Simulation summary

Q: What does r²SCAN give for Cu14ZnGe (Amm2, #38)?
A: The length of lattice vector a is 8.307 Å, the lattice parameter b is 5.169 Å and the lattice parameter c is 8.798 Å.